Relaxed structures from a DFT study of these cases:
- an In vacancy with added H near the interface of amorphous HfO2 on amorphous In2O3
- an In vacancy near the interface of amorphous HfO2 on amorphous In2O3

They can include metastable forms and reference structures, such as a clean host or a free molecule. Learned potentials proposed many of the starting structures, and made any amorphous part.

A periodic cell (HHf40In51O158, charge +3, net moment 1 μB), relaxed in HSE06:
250
Lattice="11 0 0 0 11 0 0 0 26.2338" pbc="T T T"
O 10.875 9.495 0.035
Hf 7.724 8.129 0.244
Hf 5.561 5.499 0.322
O 9.519 7.155 0.287
O 5.795 9.453 0.3
O -0.001 4.556 0.434
O 3.868 6.45 0.546
In 9.841 0.238 0.609
O 1.076 0.837 0.568
In 1.795 5.687 0.593
O 7.748 0.854 0.739
O 2.736 3.669 0.991
O 2.76 9.684 1.108
In 5.753 0.332 1.407
In 0.794 2.889 1.397
In 4.255 8.297 1.389
O 3.815 1.274 1.608
O 6.53 7.128 1.627
O 8.667 9.325 1.702
O 9.951 1.958 1.884
In 10.747 8.335 1.904
In 7.98 2.807 2.005
O 5.603 4.603 2.087
O 1.512 7.228 2.105
In 2.157 0.154 2.445
O 6.146 2.023 2.629
In 4.237 3.07 2.683
O 1.041 4.745 2.91
O 8.3 4.618 3.13
O 0.265 10.16 3.1
O 1.404 1.947 3.288
O 5.712 10.202 3.284
In 6.57 5.919 3.389
O 4.256 7.555 3.378
In 7.534 9.177 3.381
In 10.206 5.342 3.606
O 10.037 7.432 3.725
In 2.409 6.441 3.79
In 10.362 1.412 3.906
O 8.324 1.899 4.043
O 3.531 4.492 4.166
In 6.419 0.936 4.533
O 7.199 7.533 4.496
O 2.774 10.531 4.49
O 4.426 1.984 4.636
In 1.61 3.604 4.642
O 10.462 3.407 4.799
In 4.298 9.024 4.879
In 0.897 9.582 5.031
O 7.94 10.369 5.024
In 8.303 3.615 5.294
O 6.415 4.971 5.32
O 2.327 8.023 5.338
O 1.323 5.579 5.574
In 9.013 7.523 5.631
O 10.827 0.474 5.687
O 9.251 5.487 5.678
In 4.819 3.686 5.793
In 3.298 0.879 6.075
O 6.781 2.41 6.145
O 5.212 10.694 6.219
O 1.957 2.579 6.415
O 10.452 8.875 6.45
In 9.136 10.576 6.646
O 4.744 7.902 6.699
In 10.8 4.918 6.979
In 6.125 6.29 6.954
In 2.666 6.666 6.999
O 4.247 5.185 7.217
O 7.606 7.85 7.168
In 0.464 1.623 7.508
O 4.314 2.298 7.485
O 2.054 10.911 7.531
O 9.819 3.092 7.557
In 6.152 1.34 7.769
In 5.923 9.331 7.811
O 1.601 4.985 8.166
O 7.616 10.8 8.152
O 10.349 0.071 8.347
O 10.111 6.396 8.31
In 3.055 3.615 8.507
In 0.513 9.238 8.489
O 7.237 5.271 8.568
O 1.776 7.633 8.602
In 8.322 7.174 9.073
O 4.981 10.954 9.093
O 1.623 2.162 9.369
In 8.843 3.494 9.385
O 6.334 8.13 9.415
In 2.847 0.364 9.453
O 6.765 2.413 9.474
O 9.717 8.821 9.649
In 0.71 6.081 9.71
In 8.979 10.842 9.933
In 6.114 4.474 10.118
O 4.148 4.028 10.205
O 10.487 4.436 10.182
O 1.584 9.961 10.226
O 9.522 1.774 10.641
In 5.667 1.079 10.735
In 0.504 2.902 11.104
O 3.725 7.264 11.142
O 8.045 6.99 11.213
O 3.716 1.025 11.261
O 7.844 4.065 11.268
In 5.796 7.752 11.316
O 1.713 4.818 11.538
O 0.503 7.287 11.492
In 2.229 8.558 11.526
In 9.595 8.24 11.744
O 8.421 9.962 11.739
O 5.814 5.718 11.816
In 3.705 5.311 11.94
O 6.786 1.044 12.364
In 8.4 2.415 12.411
In 0.2 5.566 12.835
In 7.805 5.568 12.814
O 1.236 2.055 12.909
In 3.274 2.09 12.933
O 10.151 3.741 12.864
O 0.631 9.997 12.937
O 4.435 3.688 13.144
O 5.741 8.786 13.106
O 2.997 8.997 13.405
O 10.613 9.343 13.4
In 7.213 10.235 13.4
O 9.584 6.786 13.493
O 9.291 1.606 14.1
O 7.191 3.489 14.085
O 3.978 6.088 14.172
O 3.674 0.917 14.541
Hf 0.022 2.729 14.522
O 1.042 4.618 14.494
O 6.801 5.99 14.595
In 2.158 10.461 14.591
Hf 4.377 8.099 14.662
H 10.639 0.1 14.761
Hf 5.406 4.342 14.8
O 8.422 9.097 14.836
O 1.018 7.22 14.9
O 6.878 0.382 15.177
O 0.411 0.48 15.201
Hf 10.052 7.987 15.281
O 1.08 8.543 15.501
Hf 7.94 2.261 15.598
Hf 2.446 5.545 15.599
O 9.588 3.659 15.717
O 5.913 8.376 15.841
O 3.485 3.858 15.857
O 3.609 9.784 16.007
Hf 4.865 0.649 16.204
O 5.834 2.637 16.185
O 9.153 6.516 16.336
O 3.287 7.269 16.327
O 0.91 2.457 16.499
Hf 7.003 6.884 16.454
O 9.123 0.871 16.627
Hf 8.025 10.163 16.596
O 5.594 5.371 16.68
O 9.989 9.341 16.893
Hf 0.07 0.865 17.44
Hf 9.281 4.722 17.364
O 1.753 5.096 17.417
Hf 2.294 8.609 17.428
O 7.93 3.221 17.514
O 6.159 10.715 17.485
O 3.614 1.178 17.619
Hf 2.514 3.147 17.656
O 7.71 8.409 17.716
O 1.43 10.417 17.804
Hf 6.158 4.019 18.009
O 0.668 7.54 18.112
O 7.538 5.643 18.24
O 4.337 3.444 18.545
O 10.586 4.469 18.778
O 8.444 10.382 18.814
O 1.461 1.704 18.919
Hf 9.95 8.623 18.874
O 10.049 1.6 19.062
O 3.172 9.083 19.167
Hf 6.525 9.673 19.153
Hf 2.905 0.191 19.411
Hf 1.184 5.855 19.374
O 5.791 7.852 19.394
O 2.094 3.912 19.645
O 3.102 6.327 19.583
O 8.979 7.236 19.885
O 4.931 10.725 19.94
O 6.067 4.476 20.078
Hf 0.205 2.964 20.166
Hf 7.092 6.406 20.247
O 10.484 9.938 20.258
Hf 8.912 0.609 20.445
Hf 4.059 3.665 20.535
Hf 3.998 7.695 20.544
O 7.185 1.798 20.617
O 0.413 7.467 20.606
O 3.63 1.7 20.782
O 7.174 10.234 21.062
O 0.255 4.928 21.177
O 1.907 10.75 21.2
O 8.404 5.128 21.259
O 9.567 2.481 21.36
O 5.433 6.679 21.522
Hf 5.623 0.77 21.571
Hf 7.42 3.493 21.849
Hf 0.818 9.106 21.763
Hf 9.861 6.535 21.853
O 1.078 2.478 21.994
O 3.178 4.72 21.978
O 7.779 7.562 22.024
O 2.727 8.085 22.042
O 5.345 2.846 22.144
O 9.305 0.116 22.377
O 9.983 8.517 22.649
O 4.236 10.929 22.741
Hf 2.469 1.079 22.829
Hf 8.031 9.552 22.902
Hf 1.304 4.454 23.019
O 6.427 4.8 23.17
O 0.659 6.475 23.168
Hf 10.222 1.777 23.289
Hf 6.436 6.818 23.406
O 6.762 0.322 23.507
O 8.192 2.771 23.516
Hf 4.413 4.399 23.624
O 6.141 8.847 23.637
O 0.814 0.583 23.809
O 2.991 2.821 23.821
O 1.12 9.027 23.847
O 9.253 6.248 23.916
O 10.756 3.64 24.009
O 4.529 6.439 23.989
Hf 2.584 7.308 24.021
O 2.483 5.222 24.496
Hf 5.008 10.302 24.55
Hf 10.455 7.86 24.703
O 8.566 8.994 24.81
O 3.142 0.45 24.875
O 3.491 8.925 24.915
O 9.356 1.102 25.009
Hf 7.437 1.759 25.105
In 9.435 4.718 25.337
O 6.88 6.564 25.412
O 4.999 3.88 25.5
O 5.501 1.107 25.601
O 1.248 7.323 25.613
Hf 1.768 10.122 25.553
In 3.578 2.243 25.884
O 7.89 3.568 26.193

A periodic cell (HHf40In51O158, charge +2), relaxed in HSE06:
250
Lattice="11 0 0 0 11 0 0 0 26.2338" pbc="T T T"
O 10.869 9.495 0.017
Hf 7.715 8.116 0.221
Hf 5.63 5.464 0.348
O 9.521 7.138 0.26
O 5.79 9.428 0.304
O 10.998 4.563 0.447
In 1.824 5.673 0.544
O 3.924 6.413 0.515
In 9.819 0.229 0.606
O 1.056 0.842 0.564
O 7.734 0.868 0.736
O 2.73 3.668 0.986
O 2.745 9.7 1.086
In 4.199 8.279 1.341
In 5.742 0.321 1.402
In 0.788 2.888 1.392
O 3.808 1.277 1.606
O 6.613 7.063 1.629
O 8.675 9.328 1.658
O 9.935 1.96 1.882
In 10.767 8.306 1.871
In 7.964 2.813 2.028
O 5.609 4.577 2.125
O 1.56 7.221 2.06
In 2.146 0.153 2.437
O 6.144 1.996 2.642
In 4.233 3.052 2.703
O 1.058 4.754 2.928
O 0.274 10.124 3.064
O 8.289 4.611 3.161
O 1.406 1.952 3.275
O 4.271 7.528 3.327
In 7.515 9.149 3.312
O 5.696 10.181 3.257
In 6.553 5.902 3.439
In 10.204 5.313 3.611
O 10.053 7.405 3.695
In 2.414 6.416 3.768
In 10.356 1.425 3.894
O 8.319 1.912 4.076
O 3.543 4.483 4.185
In 6.419 0.912 4.539
O 7.202 7.545 4.478
O 2.771 10.516 4.467
O 4.427 1.979 4.649
In 1.614 3.6 4.658
O 10.47 3.398 4.781
In 4.307 9.001 4.829
O 7.963 10.356 4.924
In 0.902 9.546 4.994
O 2.331 7.997 5.293
In 8.317 3.601 5.364
O 6.436 4.985 5.4
O 10.861 0.456 5.639
O 1.33 5.566 5.598
In 9.002 7.504 5.596
O 9.282 5.478 5.702
In 4.844 3.671 5.816
In 3.305 0.842 6.069
O 6.767 2.388 6.172
O 5.209 10.651 6.155
O 1.969 2.553 6.412
O 10.456 8.843 6.415
In 9.156 10.555 6.538
O 4.734 7.849 6.624
In 10.808 4.933 7.03
In 2.682 6.66 6.989
In 6.102 6.256 7.121
O 7.65 7.801 7.176
O 4.244 5.141 7.257
In 0.478 1.606 7.494
O 4.305 2.25 7.502
O 9.807 3.071 7.513
O 2.069 10.878 7.536
In 6.13 1.297 7.79
In 5.923 9.257 7.753
O 7.609 10.751 7.989
O 1.615 4.969 8.173
O 10.359 0.033 8.255
O 10.144 6.426 8.38
In 3.048 3.574 8.519
In 0.491 9.197 8.506
O 7.31 5.11 8.627
O 1.781 7.621 8.597
O 4.995 10.801 9.024
In 8.323 7.127 9.097
O 6.115 7.73 9.181
O 1.628 2.107 9.371
In 8.816 3.467 9.367
In 2.864 0.302 9.454
O 6.764 2.269 9.545
O 9.687 8.883 9.728
In 0.758 6.025 9.757
In 8.938 10.872 9.759
O 10.514 4.336 10.1
O 4.103 4.039 10.217
In 6.09 4.343 10.167
O 1.508 9.975 10.274
O 9.444 1.693 10.623
In 5.823 0.716 10.766
O 7.237 9.94 10.802
In 0.517 2.846 11.119
O 3.832 0.911 11.203
O 7.996 7.109 11.207
O 3.666 7.312 11.198
In 5.759 7.778 11.205
O 7.855 4.061 11.297
O 1.687 4.819 11.513
O 0.482 7.242 11.5
In 2.142 8.57 11.586
O 5.79 5.736 11.748
In 9.633 8.249 11.805
In 3.679 5.336 11.95
O 8.247 9.977 11.875
In 8.35 2.385 12.426
O 6.674 1.081 12.545
O 10.23 3.581 12.789
In 7.726 5.614 12.783
O 1.34 1.952 12.879
In 3.4 2.01 12.852
In 0.159 5.478 12.86
O 5.582 8.787 13.039
O 4.407 3.707 13.143
O 9.537 6.702 13.446
O 2.815 9.119 13.441
O 10.583 9.305 13.389
H 10.331 10.225 13.546
In 6.962 10.224 13.568
O 9.242 1.577 14.099
O 7.173 3.53 14.105
O 3.887 6.115 14.133
O 3.785 0.895 14.514
Hf 0.05 2.569 14.513
O 1.046 4.541 14.475
O 6.712 6.029 14.54
Hf 4.251 8.128 14.639
In 2.089 10.573 14.659
Hf 5.38 4.353 14.802
O 0.961 7.179 14.925
O 8.282 9.092 14.878
O 0.451 0.542 15.22
Hf 10.025 8.078 15.177
O 6.848 0.426 15.266
O 1.044 8.495 15.536
Hf 7.95 2.293 15.595
Hf 2.397 5.528 15.581
O 9.612 3.647 15.668
O 5.811 8.393 15.764
O 3.479 3.873 15.869
O 3.539 9.803 16.033
Hf 4.858 0.689 16.23
O 5.825 2.672 16.212
O 9.108 6.551 16.252
O 3.252 7.259 16.315
Hf 6.978 6.941 16.393
O 0.879 2.546 16.539
Hf 8.024 10.204 16.635
O 9.111 0.909 16.661
O 5.59 5.409 16.659
O 9.951 9.323 16.879
Hf 9.302 4.767 17.282
Hf 0.086 0.873 17.355
O 1.736 5.119 17.422
Hf 2.282 8.613 17.418
O 7.945 3.284 17.484
O 6.134 10.74 17.521
O 3.579 1.204 17.628
Hf 2.499 3.166 17.665
O 7.612 8.441 17.69
O 1.386 10.399 17.852
Hf 6.162 4.059 17.985
O 0.661 7.542 18.131
O 7.535 5.689 18.204
O 4.337 3.483 18.542
O 10.555 4.499 18.762
O 8.44 10.37 18.828
O 1.451 1.712 18.917
Hf 9.984 8.644 18.874
O 10.049 1.593 19.056
O 3.16 9.082 19.169
Hf 6.506 9.68 19.161
Hf 2.875 0.199 19.406
Hf 1.164 5.862 19.365
O 5.767 7.865 19.401
O 2.074 3.92 19.647
O 3.093 6.313 19.593
O 8.977 7.269 19.865
O 4.906 10.738 19.947
Hf 0.178 2.973 20.133
O 6.083 4.489 20.064
Hf 7.096 6.42 20.202
O 10.48 9.953 20.277
Hf 8.912 0.625 20.432
Hf 4.054 3.69 20.523
Hf 3.985 7.694 20.534
O 7.177 1.813 20.612
O 0.404 7.486 20.608
O 3.619 1.724 20.779
O 7.154 10.257 21.069
O 0.235 4.946 21.174
O 1.901 10.769 21.208
O 8.391 5.158 21.254
O 9.548 2.509 21.354
O 5.435 6.668 21.496
Hf 5.607 0.792 21.555
Hf 7.415 3.514 21.835
Hf 9.85 6.556 21.842
Hf 0.81 9.124 21.759
O 1.054 2.494 21.989
O 3.163 4.729 21.978
O 7.772 7.591 22.009
O 2.722 8.107 22.035
O 5.338 2.871 22.132
O 9.296 0.14 22.376
O 9.977 8.535 22.647
O 4.232 10.955 22.745
Hf 2.457 1.103 22.82
Hf 8.024 9.57 22.896
Hf 1.288 4.468 23.004
O 6.42 4.811 23.175
O 0.658 6.495 23.158
Hf 10.21 1.803 23.282
Hf 6.417 6.832 23.368
O 6.759 0.338 23.524
O 8.18 2.789 23.515
Hf 4.405 4.418 23.619
O 6.132 8.862 23.63
O 0.804 0.607 23.812
O 2.985 2.837 23.818
O 1.116 9.046 23.838
O 9.255 6.259 23.903
O 4.501 6.463 23.928
O 10.746 3.663 24.015
Hf 2.577 7.324 24.001
O 2.471 5.233 24.498
Hf 5.002 10.315 24.541
Hf 10.454 7.87 24.687
O 8.565 9.002 24.802
O 3.134 0.467 24.87
O 3.484 8.936 24.912
O 9.348 1.131 25.016
Hf 7.426 1.777 25.102
In 9.43 4.749 25.351
O 6.86 6.573 25.382
O 5.004 3.883 25.494
Hf 1.753 10.146 25.535
O 5.492 1.108 25.609
O 1.247 7.331 25.602
In 3.581 2.254 25.88
O 7.859 3.612 26.213

A periodic cell (HHf40In51O158, charge +2), relaxed in HSE06:
250
Lattice="11 0 0 0 11 0 0 0 26.2338" pbc="T T T"
O 10.859 9.488 0.015
Hf 7.708 8.107 0.223
Hf 5.613 5.466 0.35
O 9.514 7.128 0.257
O 5.781 9.424 0.299
O 10.998 4.556 0.443
In 1.817 5.671 0.544
O 3.911 6.417 0.519
In 9.818 0.225 0.616
O 1.045 0.835 0.568
O 7.729 0.859 0.741
O 2.723 3.662 0.989
O 2.734 9.691 1.087
In 5.733 0.318 1.405
In 0.778 2.887 1.409
In 4.197 8.278 1.354
O 3.795 1.269 1.607
O 6.592 7.057 1.622
O 8.664 9.313 1.665
O 9.924 1.953 1.897
In 10.754 8.299 1.875
In 7.954 2.807 2.04
O 5.599 4.572 2.124
O 1.542 7.209 2.063
In 2.127 0.145 2.44
O 6.131 1.991 2.648
In 4.222 3.047 2.705
O 1.046 4.739 2.933
O 8.288 4.611 3.145
O 0.248 10.123 3.068
O 1.387 1.94 3.287
O 4.243 7.535 3.339
In 7.504 9.16 3.325
O 5.683 10.18 3.251
In 6.56 5.886 3.436
In 10.195 5.301 3.623
O 10.063 7.398 3.709
In 2.393 6.412 3.777
In 10.335 1.417 3.914
O 8.297 1.917 4.092
O 3.53 4.475 4.187
O 7.202 7.535 4.462
O 2.731 10.517 4.475
In 6.395 0.906 4.554
O 4.405 1.971 4.654
In 1.605 3.588 4.668
O 10.459 3.392 4.79
In 4.273 9.002 4.841
O 7.942 10.359 4.946
In 0.863 9.544 5.004
O 2.298 7.999 5.303
In 8.31 3.585 5.404
O 6.43 4.97 5.4
O 1.322 5.56 5.599
In 8.995 7.498 5.592
O 10.811 0.443 5.667
O 9.272 5.469 5.707
In 4.833 3.662 5.817
In 3.271 0.836 6.077
O 5.159 10.624 6.141
O 6.745 2.369 6.197
O 1.926 2.537 6.427
O 10.43 8.845 6.44
O 4.695 7.834 6.639
In 9.106 10.541 6.593
In 10.803 4.92 7.03
In 2.666 6.675 7.001
In 6.078 6.249 7.12
O 7.631 7.786 7.151
O 4.228 5.13 7.254
In 0.434 1.577 7.515
O 4.275 2.243 7.504
O 9.776 3.067 7.498
O 2.005 10.874 7.55
In 6.1 1.301 7.832
In 5.874 9.25 7.776
O 7.541 10.719 8.024
O 1.617 4.989 8.167
O 10.264 0.047 8.327
O 10.138 6.409 8.382
In 3.042 3.587 8.519
In 0.472 9.245 8.515
O 7.299 5.078 8.61
O 1.759 7.647 8.62
O 4.928 10.805 9
In 8.299 7.089 9.055
O 6.12 7.7 9.168
O 1.631 2.119 9.38
In 8.808 3.432 9.363
In 2.863 0.331 9.456
O 6.757 2.242 9.584
O 9.653 8.853 9.717
In 0.755 6.033 9.751
In 8.804 10.799 9.873
O 10.527 4.317 10.064
O 4.101 4.045 10.222
In 6.094 4.335 10.178
O 1.495 10.014 10.284
O 9.454 1.678 10.637
In 5.851 0.598 10.805
O 7.179 9.951 10.999
In 0.502 2.845 11.11
O 3.855 0.865 11.235
O 8.011 7.063 11.18
O 3.767 7.365 11.171
In 5.868 7.865 11.218
O 7.874 4.074 11.283
O 1.711 4.885 11.502
O 0.534 7.299 11.511
In 2.232 8.596 11.508
O 5.82 5.769 11.735
In 9.651 8.158 11.72
In 3.721 5.391 11.927
In 8.379 2.405 12.403
O 6.759 1.101 12.566
In 3.423 2.063 12.807
O 10.24 3.675 12.786
In 7.731 5.602 12.79
O 9.309 9.917 12.757
O 1.357 2.016 12.876
In 0.216 5.545 12.862
O 4.435 3.745 13.124
O 5.693 8.764 13.145
O 9.561 6.749 13.429
O 2.859 9.089 13.402
In 7.213 10.189 13.383
O 10.356 9.57 13.7
O 9.297 1.657 14.095
O 7.217 3.587 14.109
O 3.917 6.124 14.143
O 3.77 0.968 14.504
Hf 0.056 2.68 14.485
O 1.052 4.581 14.482
O 6.718 6.079 14.532
Hf 4.331 8.126 14.642
In 2.202 10.578 14.595
H 10.779 10.907 14.589
Hf 5.397 4.385 14.792
O 0.97 7.19 14.893
O 8.134 8.832 15.045
O 0.426 0.466 15.091
O 6.916 0.37 15.205
Hf 10.008 8.048 15.203
O 1.04 8.532 15.452
Hf 7.961 2.288 15.572
Hf 2.417 5.555 15.591
O 9.648 3.651 15.712
O 3.497 3.895 15.867
O 5.72 8.335 15.976
O 3.568 9.82 15.991
Hf 4.898 0.693 16.194
O 5.838 2.65 16.167
O 9.174 6.516 16.304
O 3.219 7.277 16.316
Hf 7.032 6.976 16.384
O 0.953 2.409 16.453
O 9.136 0.903 16.615
O 5.633 5.403 16.641
Hf 8.019 10.198 16.621
O 9.987 9.394 16.856
Hf 9.297 4.752 17.326
Hf 0.058 0.871 17.415
O 1.715 5.089 17.406
Hf 2.251 8.628 17.395
O 7.935 3.257 17.478
O 6.147 10.732 17.5
O 3.624 1.196 17.613
Hf 2.518 3.157 17.642
O 7.726 8.433 17.767
O 1.42 10.444 17.791
Hf 6.166 4.059 17.976
O 0.637 7.561 18.119
O 7.541 5.68 18.213
O 4.338 3.484 18.526
O 10.571 4.476 18.778
Hf 9.898 8.635 18.823
O 8.426 10.425 18.809
O 1.456 1.721 18.903
O 10.055 1.597 19.06
O 3.145 9.085 19.141
Hf 6.51 9.69 19.16
Hf 2.893 0.201 19.387
Hf 1.167 5.863 19.366
O 5.782 7.872 19.398
O 2.086 3.919 19.639
O 3.094 6.315 19.577
O 9 7.225 19.882
O 4.907 10.723 19.95
O 6.078 4.484 20.058
Hf 0.2 2.971 20.153
Hf 7.096 6.414 20.206
O 10.46 9.92 20.233
Hf 8.907 0.623 20.444
Hf 4.055 3.688 20.517
Hf 3.986 7.7 20.516
O 7.177 1.808 20.618
O 0.437 7.448 20.627
O 3.628 1.718 20.763
O 7.164 10.252 21.062
O 0.243 4.926 21.179
O 1.89 10.769 21.185
O 8.387 5.143 21.26
O 9.557 2.49 21.357
O 5.426 6.667 21.488
Hf 5.607 0.787 21.564
Hf 0.805 9.112 21.733
Hf 7.408 3.507 21.844
Hf 9.858 6.538 21.84
O 1.064 2.485 21.995
O 3.162 4.716 21.977
O 7.764 7.583 22.006
O 2.73 8.108 22.024
O 5.333 2.862 22.135
O 9.306 0.119 22.375
O 9.978 8.519 22.634
O 4.224 10.947 22.741
Hf 2.452 1.088 22.822
Hf 8.023 9.556 22.894
Hf 1.291 4.455 23.017
O 6.413 4.805 23.172
O 0.659 6.477 23.167
Hf 10.206 1.79 23.292
Hf 6.407 6.827 23.367
O 6.751 0.333 23.511
O 8.177 2.776 23.515
Hf 4.4 4.407 23.621
O 6.128 8.857 23.625
O 0.801 0.599 23.817
O 2.98 2.825 23.82
O 1.111 9.039 23.823
O 9.254 6.249 23.902
O 4.495 6.455 23.925
O 10.742 3.65 24.016
Hf 2.573 7.32 23.992
O 2.473 5.226 24.503
Hf 4.996 10.306 24.543
Hf 10.451 7.861 24.682
O 8.559 8.988 24.796
O 3.129 0.457 24.873
O 3.477 8.93 24.906
O 9.34 1.114 25.018
Hf 7.423 1.772 25.111
In 9.426 4.745 25.356
O 6.853 6.564 25.379
O 4.999 3.876 25.496
Hf 1.745 10.131 25.534
O 5.488 1.101 25.607
O 1.248 7.334 25.598
In 3.57 2.245 25.884
O 7.863 3.595 26.212

A periodic cell (HHf40In51O158, charge +1, net moment 1 μB), relaxed in HSE06:
250
Lattice="11 0 0 0 11 0 0 0 26.2338" pbc="T T T"
O 10.893 9.492 0.035
Hf 7.711 8.128 0.236
Hf 5.526 5.539 0.306
O 9.513 7.164 0.304
O 5.81 9.476 0.285
O 10.968 4.546 0.443
O 3.829 6.485 0.523
In 9.824 0.216 0.635
O 1.064 0.849 0.562
O 7.74 0.848 0.744
In 1.76 5.691 0.673
O 2.71 3.688 0.983
O 2.779 9.725 1.114
In 5.734 0.365 1.392
In 0.772 2.876 1.37
In 4.262 8.318 1.397
O 3.797 1.312 1.6
O 6.468 7.174 1.627
O 8.659 9.332 1.691
O 9.915 1.962 1.886
In 10.719 8.341 1.912
In 7.959 2.864 2.023
O 5.565 4.644 2.082
O 1.514 7.297 2.099
In 2.136 0.183 2.447
O 6.129 2.05 2.622
In 4.212 3.105 2.684
O 1.048 4.821 2.897
O 8.28 4.715 3.014
O 0.221 10.198 3.059
O 5.641 10.223 3.235
O 1.383 1.989 3.266
In 7.464 9.209 3.335
In 6.551 5.925 3.419
O 4.213 7.581 3.378
In 10.166 5.335 3.589
In 2.361 6.488 3.804
O 10.083 7.437 3.751
In 10.314 1.465 3.898
O 8.28 2.022 4.09
O 3.517 4.528 4.17
O 7.223 7.564 4.447
In 6.368 0.983 4.535
O 2.692 10.581 4.483
O 4.382 2.029 4.634
In 1.597 3.644 4.636
O 10.464 3.444 4.737
In 4.226 9.072 4.85
O 7.902 10.459 4.911
In 0.813 9.601 4.998
O 2.247 8.073 5.311
O 6.421 5.027 5.401
In 8.322 3.594 5.494
O 1.32 5.601 5.595
In 8.991 7.509 5.623
O 10.75 0.494 5.655
O 9.254 5.481 5.668
In 4.817 3.731 5.798
In 3.231 0.909 6.077
O 5.116 10.7 6.145
O 6.705 2.412 6.197
O 1.866 2.598 6.416
O 10.382 8.917 6.42
O 4.657 7.904 6.607
In 9.037 10.58 6.591
In 10.781 4.957 7.018
In 2.638 6.738 6.996
In 6.035 6.319 7.141
O 7.606 7.846 7.149
O 4.185 5.194 7.235
O 9.679 3.109 7.422
In 0.37 1.606 7.474
O 4.231 2.324 7.469
O 1.951 10.956 7.545
In 6.027 1.327 7.808
In 5.819 9.309 7.787
O 7.477 10.771 7.996
O 1.56 5.034 8.18
O 10.118 6.535 8.234
O 10.201 0.094 8.318
In 2.998 3.646 8.497
In 0.398 9.271 8.504
O 7.271 5.111 8.617
O 1.723 7.711 8.578
In 8.301 7.156 9.047
O 4.818 10.877 8.992
O 5.988 7.662 9.067
In 8.667 3.457 9.314
O 1.53 2.182 9.358
In 2.759 0.365 9.484
O 6.66 2.315 9.547
In 0.664 6.136 9.708
O 9.637 8.85 9.683
O 10.343 4.473 9.926
In 8.791 10.806 9.916
O 4.036 4.112 10.195
In 6.03 4.38 10.178
O 1.411 10.041 10.289
O 9.393 1.776 10.559
O 6.869 9.938 10.595
In 5.721 0.734 10.798
In 0.367 3.014 10.914
O 7.929 7.199 11.123
In 5.721 7.914 11.111
O 3.734 1.063 11.213
O 3.612 7.424 11.152
O 7.787 4.058 11.352
O 1.618 4.809 11.46
O 0.466 7.252 11.473
O 5.733 5.851 11.647
In 2.054 8.634 11.605
In 9.607 8.251 11.814
In 3.636 5.438 11.906
O 8.653 10.128 11.991
In 8.373 2.362 12.446
O 6.721 1.068 12.514
O 10.369 3.514 12.694
In 7.653 5.718 12.668
In 3.389 2.152 12.907
In 0.235 5.538 12.973
O 5.622 8.809 13.019
O 4.492 3.793 13.085
O 9.459 6.638 13.332
O 1.481 1.44 13.374
O 10.759 9.129 13.415
O 2.826 9.195 13.409
In 7.138 10.18 13.45
H 10.438 10.033 13.509
O 3.706 6.207 13.986
O 9.379 1.538 14.103
O 7.251 3.331 14.201
O 1.335 4.199 14.257
O 4.086 0.993 14.472
Hf 0.123 2.615 14.474
O 6.64 5.872 14.457
Hf 4.233 8.132 14.525
In 2.321 10.826 14.502
Hf 5.474 4.176 14.827
O 0.728 6.647 14.795
O 8.386 8.96 14.874
O 6.991 0.311 15.248
Hf 10.217 7.951 15.194
Hf 2.349 5.524 15.474
Hf 8.07 2.144 15.647
O 9.78 3.57 15.744
O 5.798 8.263 15.651
O 0.651 10.503 15.691
O 3.543 3.834 15.824
O 0.994 9.104 15.762
O 3.626 9.847 15.992
Hf 4.985 0.601 16.248
O 9.08 6.433 16.183
O 3.172 7.254 16.226
O 1.077 2.054 16.31
O 5.912 2.561 16.292
Hf 7.001 6.871 16.31
O 5.677 5.299 16.644
Hf 8.113 10.026 16.624
O 9.266 0.737 16.66
O 9.888 8.994 17.008
Hf 9.343 4.743 17.294
O 1.722 4.952 17.329
Hf 2.365 8.667 17.352
Hf 0.146 0.726 17.52
O 8.038 3.211 17.492
O 3.624 1.076 17.629
Hf 2.594 3.071 17.56
O 7.395 8.376 17.641
O 6.292 10.767 17.552
Hf 6.242 3.975 17.997
O 0.833 7.442 18.08
O 7.585 5.624 18.228
O 1.254 10.22 18.278
O 4.378 3.41 18.499
O 10.609 4.45 18.762
O 1.501 1.692 18.882
O 8.561 10.219 18.876
Hf 10.25 8.614 19.003
O 10.092 1.541 19.097
O 3.312 9.033 19.122
Hf 6.582 9.643 19.165
Hf 1.264 5.793 19.294
Hf 2.948 0.145 19.453
O 5.835 7.853 19.535
O 2.136 3.866 19.598
O 3.194 6.216 19.596
O 9.069 7.252 19.848
O 4.979 10.732 19.956
Hf 0.236 2.947 20.135
O 6.122 4.445 20.058
Hf 7.164 6.389 20.191
Hf 8.963 0.55 20.479
Hf 4.087 3.67 20.488
O 10.517 9.968 20.463
O 7.234 1.786 20.625
O 0.487 7.522 20.565
Hf 4.035 7.629 20.555
O 3.654 1.702 20.79
O 0.305 4.944 21.137
O 7.212 10.241 21.085
O 8.444 5.137 21.271
O 1.991 10.711 21.25
O 9.61 2.471 21.366
O 5.472 6.573 21.54
Hf 5.662 0.773 21.565
Hf 7.463 3.485 21.842
Hf 9.907 6.548 21.835
Hf 0.884 9.1 21.84
O 1.114 2.477 21.982
O 3.207 4.688 21.959
O 7.821 7.569 22
O 5.385 2.854 22.127
O 2.792 8.051 22.082
O 9.287 0.138 22.446
O 10.019 8.506 22.686
Hf 2.513 1.088 22.827
O 4.279 10.944 22.755
Hf 8.049 9.543 22.914
Hf 1.334 4.465 22.982
O 0.688 6.486 23.129
O 6.489 4.765 23.214
Hf 10.255 1.78 23.295
Hf 6.489 6.786 23.377
O 6.788 0.301 23.542
O 8.23 2.758 23.517
Hf 4.451 4.394 23.599
O 6.162 8.821 23.64
O 0.846 0.565 23.791
O 3.038 2.815 23.821
O 9.271 6.244 23.912
O 1.157 9.004 23.899
O 10.791 3.651 23.996
O 4.583 6.424 24.02
Hf 2.624 7.286 24.065
O 2.518 5.212 24.449
Hf 5.036 10.298 24.556
Hf 10.465 7.851 24.725
O 8.579 8.998 24.827
O 3.163 0.456 24.881
O 3.511 8.924 24.945
O 9.401 1.129 25.044
Hf 7.465 1.749 25.109
In 9.43 4.694 25.311
O 6.901 6.553 25.417
O 4.992 3.902 25.505
O 5.508 1.13 25.595
O 1.231 7.246 25.61
Hf 1.787 10.146 25.564
In 3.592 2.269 25.878
O 7.893 3.554 26.182
